Within r2SCAN+U and HSE06, monoclinic V2MnBaO8 (C2/m) is found to have a static dielectric constant of 12.1.
Rb2NaHoF6 (I4/m) was studied in r2SCAN, where its static dielectric constant equals 8.7.